We ran harmonic transition-state theory on RPBE//rev-vdW-DF2 on the reaction Ir(EtCp)(cod)* → Ir(cod)* + (EtCp)* on Ir(211) (cod: 1,5-cyclooctadiene) and found that its base-10 logarithm of the forward reaction rate constant in s⁻¹ at 200 °C is 12.1, its base-10 logarithm of the forward reaction rate constant in s⁻¹ at 300 °C is 12.4, its base-10 logarithm of the forward reaction rate constant in s⁻¹ at 400 °C is 12.7, its log10 of the backward rate constant in site⁻¹ s⁻¹ at 300 °C and unit coverages is -11.5 and its common logarithm of the reaction probability per molecule striking the surface from the gas at 300 °C is -2.2.

When the reaction RuCp2(g) → Ru(s) + 5 C2H2(g) is calculated with RPBE//rev-vdW-DF2 (remark: this method missed its lab check, putting depositions too far uphill), the reaction energy (electronic) is 9.69 eV, the Gibbs free energy change at 200 °C for gaseous reactants and products each at 1 bar is 5.86 eV, the Gibbs free energy change at 300 °C for gaseous reactants and products each at 1 bar is 5.15 eV and the Gibbs free energy change at 400 °C for gaseous reactants and products each at 1 bar is 4.44 eV.